DFT results

A sheet of MgV2Cl6 (space group C2/m) (1 layer) was studied in DFT (LDA) (remark: not the ground state; doubtful), where its reciprocal of the direction-averaged inverse hole effective mass equals 3.613 m_0.
The (010) surface plane of Ni₂Zr₃Ge₄ (space group C2/m) (8.0 Å thin film) was studied in DFT-PBEsol, where its average DOS within approximately ±0.2 eV of the Fermi level equals 0.533 states/eV per atom.
Mg₃Y₃Pt₂Al (space group P31m) was studied in HSEsol, where its average DOS within approximately ±0.4 eV of the Fermi level equals 0.597 states/eV per atom.
La₂Zn₂AlIn (space group Cm) was studied in r2SCAN+D3(BJ), where its average DOS within approximately ±0.4 eV of the Fermi level equals 0.535 states/eV per atom and its mixing energy relative to LaZnAl and LaZnIn in the C2/m structure equals 5.742 meV atom⁻¹.
The (11-20) surface of BaHfAs2 (space group R-3m) (8.0 Å film) was studied in DFT-HSE06 (remark: doubtful: it includes the strain energy of another functional's geometry), where its E_surf equals 0.73 J m-2.
Within HLE16, Mg₂CuAs₂O₈ (space group P-1) is found to have a calculated band gap of 0.93 eV.
The (100) surface plane of MnAuO₃ (space group P2₁/m) (8.9 Å thin film) was studied in r2SCAN+rVV10 (remark: not the ground state), where its net magnetic moment μ equals 0.80 μB/atom.
Within MS1, a neutral Nᵢ center in Hf₅NiSb₃ (space group P6₃/mcm) (pure-element reservoirs, 36-atom supercell) (remark: doubtful: it includes the strain energy of another functional's geometry) is found to have a defect formation enthalpy ΔHf of -1.27 eV.